Calculated properties

P-3m1 HfS2 (0001) on top of C2/m Lu2Si2O7 (010) / r²SCAN+rVV10 / work of separation 0.44 J/m² / shortest distance across 2.80 Å / interface dipole -0.03 eV
Sn (100) on a Ti-terminated PbTiO3 (100) (tetragonal perovskite type) substrate / r²SCAN+rVV10 (remark: this method failed a lab check: a work of adhesion's change between two substrates) / work of separation 0.58 J/m² / work of adhesion (at most twice the metal's surface energy) 0.58 J/m² / contact angle 91 degrees